Simulation summary

## bilayer of GaSe-type Ga2SSe (S-Ga-Ga-Se from the bottom) on GaS in AbbA BccB stacking, bottom-up stacking notation, uppercase anions, strained into a commensurate 1×1 cell
r2SCAN+rVV10 results
remark: not checked against measurements
calculated band gap: 2.28 eV

## a-InGaZnO (In:Ga:Zn = 5:1:3), O atom (bonded to 3 In and 1 Zn; 3.00 Å from the defect) at an O vacancy holding one H (charge -1; as H on metal; the missing O was bonded to 2 In and 2 Zn; nearest metals Zn at 1.7 Å, Zn at 2.0 Å, In at 2.3 Å, In at 2.4 Å and Ga at 3.5 Å)
DFT-r2SCAN results
remark: not checked against measurements; a learned potential made the glass; it may ionize in a larger cell; metals trap two of the electrons, and in HSE06 such forms are almost never as stable as charge +1; without the cell's charged background, about 0.2 eV higher per unit of positive charge; with the core hole its sign may differ
initial-state O 1s binding-energy shift (relative to its element's mean in the defect-free film): -0.03 eV
initial-state O 1s binding-energy shift (relative to the same atom without the defect): 0.05 eV

## an extra Hf atom in amorphous HfO2, Fermi level at mid-gap
DFT-r2SCAN results
remark: not checked against measurements; a learned potential made the glass
most stable charge state: 4 e

## surface reaction Al(CH₃CH(CH₂)CH₃)Cl₂(ads) → Al(CH₃CH(CH₂)CH₃)Cl(ads) + Cl(ads) on aluminum-terminated Ni₂Al₃(10-11)
harmonic transition-state theory on RPBE//rev-vdW-DF2 results
log10 of the forward rate constant in s⁻¹ (200 °C): 9.7
log10 of the forward rate constant in s⁻¹ (300 °C): 10.3
log10 of the forward rate constant in s⁻¹ (400 °C): 10.7
log10 of the backward rate constant in s⁻¹ (300 °C, per site at unit coverages): 10.8
log10 of the reaction probability per collision from the gas (300 °C): 0.0

## cobalt-containing Σ = 3 (111)[1-10] symmetrical tilt (coherent twin) boundary in face-centred cubic Rh, substitutional (Rh replaced), solute loading 3.2 atoms per nm²
DFT (LDA) results
magnetic moment of the Co solute: 1.64 μB

## freestanding (010)-oriented ZrO₂ thin film 6 cation layers thick, cut from the ferroelectric orthorhombic Pca2_1 phase, polar c axis, coverage of 2 NH₃ per 27 Å² on each face
r2SCAN+rVV10 results
remark: not checked against measurements
change from the bulk in the spacing between cation layers 1 and 2 (counted from the surface, mean of both faces): -2.8 %
change from the bulk in the spacing between cation layers 3 and 4 (counted from the surface, mean of both faces): -0.7 %

## HfZrO4 (space group Pc), Ta on Hf's site next to a vacancy of Zr, polar orthorhombic phase, Hf and Zr in alternate (001) planes, charge -1, atom: Zr with 6 O at 2.00 to 2.27 Å, 3.8 Å from the defect
HSE06 ΔSCF on r2SCAN geometries results
remark: such values missed their lab check, which had only other elements
core-level Zr 3d binding-energy shift (relative to the perfect crystal): -0.03 eV

## F on N's site with added H near the interface of Al2O3 on GaN(0001), interface 1 (Al₂O₃ on Ga-polar GaN(0001)), 4.7 Å into the GaN
HISS results
remark: one site in one model; its depth differs with its charge; the same calculation in HSE06 missed its lab check
transition level above valence band of GaN (+3/+1): 1.78 eV

## amorphous In-Ga-Zn oxide (In:Ga:Zn = 3:1:1), In atom (bonded to 5 O at 2.05 to 2.34 Å), defect-free, quenched sample 5
r2SCAN with semicore states results
remark: such values missed their lab check, which had only other elements; a learned potential made the glass
quadrupole coupling C_Q of ¹¹⁵In: 276 MHz

## inward diffusion of O at the Ru(10-11) surface, the most weakly bound atom of an adsorbed layer of 10.6 O atoms/nm² (7 per cell), with the others left on the surface, from its most stable site up to 2.15 Å deep to that 2.15 to 4.3 Å deep
BEEF-vdW on rescaled rev-vdW-DF2 geometries results
remark: not checked against measurements; a host atom moved far off its site
overall barrier (without zero-point energy): 2.00 eV

## Al₂O₃ film on the Si(001) substrate, O atom (bonded to 2 Si at 1.72 to 1.75 Å and 1 Al at 1.99 Å; 5.5 Å from the defect's centre; 0.1 Å into the amorphous Al2O3 from the interface) at interstitial H (charge +1; 1.5 Å into the amorphous Al2O3 from the interface) in a stack
DFT-HSE06 results
remark: one small model of the interface
intrinsic-atomic-orbital (IAO) charge of O (ground state): -0.83 e

## 4H-SiC, Sc–Sc complex (Sc_Si–Sc_Si), 4H polytype, charge -1, spin 1/2, on the quasi-cubic site of Si and the quasi-cubic site of Si, about C1 symmetry, nucleus: C with 4 Si at 1.87 to 1.90 Å, 2.85 Å from the atom with the most spin
r2SCAN on HSE06 geometries results
net spin on the atom (in its Voronoi cell): 0.064 electrons

## an O vacancy with added SH near the interface of amorphous HfO2 on amorphous In2O3, 0.6 Å into the amorphous In2O3 from interface 1
HISS results
remark: one site in one model; a lower state of another sort isn't counted; a lower structure may be missing; the passivant doesn't stay bonded at the defect; includes a wider rearrangement of the stack; its depth differs with its charge; not checked against measurements
binding energy (positive if bound) relative to a free SH radical (Fermi level at the VBM of amorphous In2O3): 9.79 eV
binding energy (positive if bound) relative to a free SH radical (Fermi level at mid-gap of amorphous In2O3): 3.87 eV

## reaction Hf(CH3O)(MeCp)2(CH3)(NH)* → Hf(CH3O)(MeCp)2(NH)* + CH3* on Hf/N-terminated HfN(100)
RPBE//rev-vdW-DF2 results
remark: this method puts whole depositions too far uphill
reaction energy (each species adsorbed separately): -0.51 eV

## reaction TiI₄(gas) + 6 SiH₄(gas) ⟶ TiSi₂(solid) + 4 SiH₃I(gas) + 6 H₂(gas)
optB88-vdW//rev-vdW-DF2 results
remark: this method missed its lab check, putting depositions too far uphill
electronic reaction energy: 0.38 eV
reaction free energy with each gas at 1 bar (200 °C): -1.35 eV
reaction free energy with each gas at 1 bar (300 °C): -1.68 eV
reaction free energy with each gas at 1 bar (400 °C): -2.02 eV

## HfO₂ (space group Pca2₁, No. 29), Ta–Si complex (Ta_Hf–Si_Hf), defect charge -1, C1 point symmetry
RPBE at r2SCAN's lattice results
mean distance from Si to 2 O neighbours (for the defect's Si): 1.795 Å

## indium zinc oxide (amorphous, 1 In per 5 Zn), O atom (bonded to 2 In and 2 Zn; 3.75 Å from the defect) at interstitial H (charge +1; as a hydroxyl; nearest metals Zn at 2.4 Å, Zn at 2.5 Å, Zn at 2.5 Å, Zn at 2.6 Å and In at 2.7 Å)
LAK on r2SCAN geometries results
remark: such values missed their lab check; a learned potential made the glass
quadrupole coupling C_Q of ¹⁷O: -2.47 MHz

## cubic Y₂O₃, Si–Ge complex (Si_Y–Ge_Y), charge -2, on the Y site with 6 O at 2.25 to 2.33 Å, atom: Ge with 2 O at 1.95 to 1.97 Å and 1 Si at 2.58 Å, part of the defect
PBEsol ΔSCF on r2SCAN geometries results
remark: such values missed their lab check
core-level Ge 2p binding-energy shift (relative to Ge on Y's site at charge +1): -2.65 eV

## anatase TiO2 (space group I41/amd), Mg on Ti's site, net spin 1 μB at charge -1 and 0 μB at charge -2
DD-r2SCAN results
remark: one charge is never the lowest (negative U); such values missed their lab check
effective phonon energy (charge -1, along the -1/-2 configuration coordinate): 39 meV
relaxation energy (charge -2, from the geometry of charge -1): 1.59 eV
Huang Rhys factor (charge -2, from the geometry of charge -1): 33
effective phonon energy (charge -2, along the -1/-2 configuration coordinate): 45 meV
emission width at 0 K (electron capture at charge -1): 0.64 eV

## ligand substitution [Ru(H₂PO₄)₂(H₂O)₄]⁺ + H₂PO₄⁻ → [Ru(H₂PO₄)₃(H₂O)₃] + H₂O in aqueous solution, ligand, in any protonation state: phosphate
PBE0-D3(BJ)/SMD//B3LYP-D4 with 12 explicit outer waters results
remark: the same calculation in ωB97M-V/SMD missed its lab check; the method's mean absolute error on like measurements is 3.3 log units
log10 of the binding constant at 25 °C: -1.4

## V_Al near the Al₀.₅Ga₀.₅N/GaN(0001) interface, with the Al₀.₅Ga₀.₅N pseudomorphic, 4.1 Å into the Al0.5Ga0.5N from interface 1, the Ga face, (0001), of GaN against Al0.5Ga0.5N, at a site bonded to 4 N, Fermi level at the VBM of GaN, against fcc Al
HISS results
remark: one site in one model; a broken-symmetry spin state; a hybrid's energy for a metal is a doubtful reference; not checked against measurements
formation energy (charge +1): 8.58 eV

## wurtzite ZnO, S on the O site, charge +1, spin 1/2, about C1 symmetry, nucleus: Zn with 3 O at 1.95 to 1.96 Å and 1 S at 2.26 Å, 2.26 Å from the atom with the most spin
PBEsol on HSE06 geometries results
remark: this charge is never the stable one; not fully relaxed; probably depends on the cell's size; sensitive to the k-mesh
quadrupole coupling eQVzz/h of ⁶⁷Zn: 10.4 MHz
net spin on the atom (in its Voronoi cell): 0.007 electrons

## V_O–S pair near the orthorhombic Hf₀.₅Zr₀.₅O₂(100)/amorphous SiO₂ heterointerface, 0.3 Å beyond interface 1, inside orthorhombic Hf₀.₅Zr₀.₅O₂
DFT-r2SCAN results
remark: one site in one model; a metastable level in HSE06; the same calculation in HSE06 missed its lab check
transition level above valence band of orthorhombic Hf0.5Zr0.5O2 (+2/+1): 2.09 eV
transition level above valence band of orthorhombic Hf0.5Zr0.5O2 (+1/0): 1.47 eV

## 2H-WS₂, C on the S site, net spin moment: 0 μB for charge 0, 1 μB for charge -1
HISS results
remark: such barriers missed their lab check, and real ones can be far lower
Marcus capture barrier (electron capture at charge 0): 2.35 eV
classical capture barrier from the configuration-coordinate curves (hole capture at charge -1): 0.36 eV
Marcus capture barrier (hole capture at charge -1): 0.21 eV

## Al (space group Fm-3m, No. 225), vacancy–H complex (v_Al–Hᵢ)
LAK + defect scattering theory results
residual resistivity in the dilute limit: 2.30 μΩ cm per at.%

## an extra Ni atom in amorphous Al2SiO5, charge 0, mean over cells' lowest sites
HSE06 on r2SCAN geometries results
remark: not checked against measurements; a learned potential made the glass
solution energy (against a free Ni atom): -1.36 eV

## silicon (100) surface in the 2×1 reconstruction with one fluorine atom bonded to each dimer atom, N atom (bonded to 3 Si of the surface) of reacted NF3 (split into N (on Si) and 3 × F (on Si)), at a coverage of 0.85/nm²
PBEsol ΔSCF on r2SCAN+rVV10 geometries results
remark: not checked against measurements; other products may be lower
core-level N 1s binding-energy shift (relative to N bonded to 3 F in gaseous NF3): -10.08 eV

## IrSi (space group Pnma, No. 62), P diffusing interstitially, resting state: P_Si + kicked-out Si, values at the highest TS for 3D diffusion, P coordination: 4 Si + 6 Ir, off-lattice host Si
DFT-r2SCAN results
shortest P-Si distance: 2.31 Å
shortest P-Ir distance: 2.32 Å
distance of P from the nearest ideal Si site (a vacated one): 1.67 Å

## decomposition of adsorbed CH₃C(O)₂CHC(C)O to adsorbed CH₃C(O)₂CHCO and adsorbed atomic carbon on the Ir(100) surface
RPBE//rev-vdW-DF2 results
remark: not checked against measurements
reaction energy (each species adsorbed separately): -0.44 eV

## the reaction Al(CH3CH(CH2)CH3)2I* → Al(CH3CH(CH2)CH3)2* + I* on Al-terminated D023-ZrAl3(110)
rev-vdW-DF2 results
remark: this method missed its lab check
activation barrier from the adsorbed reactant: 0.48 eV
energy of the transition state relative to the gas-phase reactant: -1.16 eV

## diamond-cubic Ge (space group Fd-3m), Sn on Ge's site next to interstitial Li, at the measured lattice, charge +1, C2v symmetry, local vibrational mode: the 2nd highest of 3
DFT-r2SCAN results
share of the mode's kinetic energy (on the defect's Li): 0.80
share of the mode's kinetic energy (on a Ge 2.53 Å from the defect's Li, the higher in share of 2 such): 0.08
share of the mode's kinetic energy (on a Ge 2.53 Å from the defect's Li, the lower in share of 2 such): 0.06
angle of the motion from a ⟨110⟩ direction (for the defect's Li): 7 degrees

## amorphous Ga-Zn oxide (Ga:Zn = 1:2), O atom (bonded to 3 Zn at 1.90 to 1.91 Å), defect-free, quenched sample 3
r2SCAN with semicore states results
remark: such values missed their lab check; a learned potential made the glass
quadrupole coupling C_Q of ¹⁷O: 4.12 MHz